First-principles data

HSE06 on r2SCAN geometries gives an O atom (neighbours Zn at 2.02 Å (which has 4 O), In at 2.10 Å (5 O), In at 2.14 Å (4 O), In at 2.21 Å (5 O); 2.66 Å from the defect) at an O vacancy (charge +1; the missing O was bonded to 3 In; nearest metals In at 1.9 Å, In at 2.0 Å, In at 2.2 Å, Zn at 3.1 Å and In at 3.2 Å) in InGaZnO4 with an amorphous structure (remark: a learned potential made the glass; it may ionize in a larger cell; this form is never the stable one in HSE06) a net s spin on the atom (in its PAW sphere) of 0.010 electrons and a net p spin on the atom (in its PAW sphere) of 0.071 electrons.